DFT results

compound & case & method & remark & segregation energy from the same sort of site in bulk CoSi2 (negative if bound) (most stable site) [eV] \\
\hline
S substituting for Si at the Σ11 (113)[1$\bar{1}$0] symmetric tilt grain boundary in fluorite CoSi$_{2}$ & solute coverage 1.07 atoms/nm² & DFT (r2SCAN) & not checked against measurements & -0.36 \\